Computed values

InAl5P3Sb3 (No. 156), cadmium incorporated on the indium sublattice, 1 of 4 replaced; DFT-LDA (remark: doubtful: it includes the strain energy of another functional's geometry); substitution energy E_sub 0.0 eV